GaSbO4 (Pnc2) by AM05 → atomic volume 10.9 Å^3/atom
Al3BNP3 (Cm), +1% biaxial strain in the (010) plane by DFT-PBEsol → atomic volume 15.8 Å^3/atom
LaMnPdSb2 (P4/nmm) by DFT-PBEsol → atomic volume 21.7 Å^3/atom
CsRbV2N4 (F-43m), ε_biax = -1.2% in the (001) plane by MS-PBEl → atomic volume 18.1 Å^3/atom